Calculated properties

We ran GGA-PBEsol on the ordered In0.5Sc0.5N(010) surface (space group Pmc2_1, orthorhombic) (6.1 Å film) and found that its surface formation energy is 1.30 J/m².
We ran r²SCAN on the Pb3Sn2Se2Te3(100) surface (space group C2/m, monoclinic) (19.1 Å film) and found that its surface formation energy is 0.36 J/m².
When the Ag4Cu(001) surface (space group P4/nmm, tetragonal) (19.1 Å film) is calculated with GGA-PBEsol, the surface formation energy is 1.09 J/m².
We ran WC on the Mg5Rh6Cu(001) surface (space group Immm, orthorhombic) (6.5 Å film) (remark: doubtful: it includes the strain energy of another functional's geometry) and found that its surface formation energy is 1.88 J/m².
When the (110) surface of L10 FeNi (space group P4/mmm) (7.0 Å film) is calculated with r²SCAN (remark: doubtful: it includes the strain energy of another functional's geometry), the surface formation energy is 2.56 J/m².
We ran r2SCAN+SOC on the La4Bi2AsN2(010) surface (space group C2/m, monoclinic) (8.3 Å film) (remark: doubtful: it includes the strain energy of another functional's geometry) and found that its surface formation energy is 0.77 J/m².
We ran r2SCAN+D3(BJ)-ATM on the (100) surface of TiVAl2 (space group I4/mmm) (7.7 Å film) and found that its surface formation energy is 2.14 J/m².
We ran r²SCAN on the antifluorite Mg2Ge(111) surface (space group Fm-3m, cubic) (7.4 Å film) and found that its surface formation energy is 0.67 J/m².
When the (110) surface of TiIrZnGa (space group F-43m) (8.6 Å film) is calculated with WC (remark: doubtful: it includes the strain energy of another functional's geometry), the surface formation energy is 1.70 J/m².
We ran LDA on the (10-10) surface of MnAl6Si2 (space group P-62m) (5.9 Å film) (remark: doubtful: it includes the strain energy of another functional's geometry) and found that its surface formation energy is 1.14 J/m².
We ran r2SCAN+SOC on the CuInSn(101) surface (space group P4_2/mmc, tetragonal) (3.6 Å film) (remark: doubtful: it includes the strain energy of another functional's geometry) and found that its surface formation energy is 0.60 J/m².
We ran HSE on the Cd4HgSSe4(100) surface (space group Imm2, orthorhombic) (6.4 Å film) and found that its surface formation energy is 0.32 J/m².